Ni2ZrGe (P63/mmc)
functional: r2SCAN
formation energy per atom: -0.6 eV per atom

ZnIn2SnO6 (R3)
functional: HSE06
phonon thermal conductivity along a at 300 K from the BTE with HSE06 force constants: 6.38 W/m·K
lattice thermal conductivity along the b axis at 300 K from the Boltzmann transport equation with HSE06: 6.38 W/m·K
lattice thermal conductivity along the c axis at 300 K (BTE, HSE06): 5.83 W/m·K
mean free path above which phonons carry half of the heat at 300 K (Boltzmann transport, HSE06): 52.2 nm
isotopically pure mean κ_L at 300 K (HSE06, BTE): 6.24 W/m·K
fractional four-phonon scattering rate Γ_4/Γ_tot of heat-carrying phonons at 300 K from the HSE06 Boltzmann transport equation (BTE): 11.1 %

AgHg2BS4 (Pmn2_1)
functional: an optimally tuned hybrid (PBE-based)
tuned short-range exact-exchange admixture: 23.9 %
Wannier spread Ω of the orbital used for tuning: 2.21 Å²

Zr2Sb3 (R-3)
functional: r²SCAN, with independent particles
Im(ñ) of the film at 193 nm: 2.06
n (film, λ = 193 nm): 1.57
thickness for OD 3 at 193 nm: 53 nm

BaZnCl4 (Pbcn)
functional: r²SCAN+rVV10
mass per unit volume: 3.42 g/cm^3
decomposition energy (negative if stable): -2 meV/atom
cohesive energy: 3.76 eV per atom

K2Sn2S5 (C2/c)
functional: a photodiode's simulation (drift-diffusion, with HSE06's gap and AMSET on r²SCAN's bands)
photodiode 3 dB bandwidth: 1.45 GHz
η × f_3dB: 1.45 GHz
saturation current density J_sat: 94.5 A/cm²
quantum efficiency at a wavelength of 355 nm: 100 %

ZrGe2O6 (Pbcn)
functional: r2SCAN
remark: without LO-TO splitting
highest phonon wavenumber at q = 0 (without LO–TO splitting): 830 cm-1

MgTi3N4 (Cmmm)
functional: PBEsol with the coupling to phonons
Sommerfeld coefficient: 8.76 mJ/(mol K²)

Zr2TiC3 (Immm), spin-orbit: if heavy
functional: linear response in r²SCAN
electron-phonon interaction constant λ: 0.25

pyrite-type SnN2, (201) slab
functional: r2SCAN
specific surface energy: 1.9 J/m2

Ba2GdCu3O6 (P4/mmm)
functional: r²SCAN+U
remark: without LO-TO splitting
highest phonon wavenumber at q = 0 (without LO–TO splitting): 631 cm-1

Li2B2S5 (C2/c)
functional: r²SCAN+rVV10
formation energy per atom: -0.8 eV per atom